Compound & Case & Method & Remark & Result \\
\hline
wurtzite AlN with Zn on 4.17% of the cation sites and O on 4.17% of the anion sites & stress-free, one quasi-random Al46Zn2N46O2 cell & HSE06 & - & static permittivity perpendicular to c (at fixed strain) 7.80; static permittivity along c (at fixed strain) 9.20 \\
PtCl₂(CO)* decomposition to PtCl₂* + CO* on an Si-terminated PtSi(011) slab with axes labelled so that b < a < c & - & r2SCAN+rVV10//rev-vdW-DF2 & this method puts whole depositions too far uphill & reaction energy (each species adsorbed separately) 0.37 eV \\
the reaction Ru(CH2CHCH2)* + H* → Ru* + CH3CHCH2* on Ru(0001) & - & harmonic transition-state theory on r2SCAN+rVV10//rev-vdW-DF2 & the same calculation in rev-vdW-DF2 missed its lab check on barriers; the saddle is only one stage's, and another may be higher; DFT didn't follow the whole path & log10 of the forward rate constant in s⁻¹ (200 °C, per site at unit coverages) -0.5; log10 of the forward rate constant in s⁻¹ (300 °C, per site at unit coverages) 1.7; log10 of the forward rate constant in s⁻¹ (400 °C, per site at unit coverages) 3.2; log10 of the backward rate constant in s⁻¹ (300 °C, per site at unit coverages) 5.5 \\
NbF3 adsorbed on Si-terminated NbSi2(10-12) & - & RPBE//rev-vdW-DF2 & the same calculation in rev-vdW-DF2 missed its lab check; the surface itself rearranges; some starts fell apart, so it may be short-lived & adsorption energy (negative if bound) -2.40 eV; formation energy (against Nb(s), HF(g) and H2(g)) -3.18 eV \\
HF-mediated hydrolytic Ge–Ge scission of GeH$_2$(GeH$_3$)-GeH$_3$, a cluster model for germanium, in water & 3 further explicit waters, etchant at 1 mol/L, direct path with no adduct & PBE0-D3(BJ)/SMD//B3LYP-D4 & this method missed its lab check; ωB97M-V's barriers for Ge and SiGe are far above those from measured etch rates & Gibbs energy barrier at 25 °C (largest rise from the reactants or any minimum reached first) 169.7 kJ/mol; log10 of the Eyring rate per bond in s⁻¹ (25 °C, 1 mol/L of etchant) -16.9 \\
amorphous multicomponent oxide with In, Ga and Zn cations in a mole ratio of 1:2:1 & O atom (neighbours Ga at 1.83 Å (which has 4 O), Ga at 2.02 Å (5 O), In at 2.29 Å (5 O), In at 2.49 Å (5 O); 2.78 Å from the defect) at an O vacancy holding two H (charge 0; as two H on metals; the missing O was bonded to 3 In; nearest metals In at 2.1 Å, In at 2.1 Å, In at 2.1 Å, Ga at 3.2 Å and Zn at 3.7 Å) & r2SCAN & not checked against measurements; a learned potential made the glass; with the core hole its sign may differ & initial-state O 1s binding-energy shift (relative to its element's mean in the defect-free film) 0.06 eV; initial-state O 1s binding-energy shift (relative to the same atom without the defect) 0.45 eV \\
interstitial C at the coincidence interface of NiAl(110) with Si-terminated 3C-SiC(111) & one solute atom per 1.16 nm², matched at 10:14 surface cells, rotated by 10.9°, SiC strained by 1.4% and -0.6% & PBEsol & not checked against measurements; an idealized interface, with no sites tried inside the SiC & segregation energy from an interstitial site in bulk NiAl (negative if bound) (most stable site) -2.04 eV \\
H-terminated 4H-SiC(000$\bar{1}$) with bilayer steps & reaction H* → H(g) (desorption of a radical) at a surface Si atom at a step's edge, 2.62 nm² cell & r2SCAN+rVV10 & not checked against measurements & desorption energy 3.90 eV \\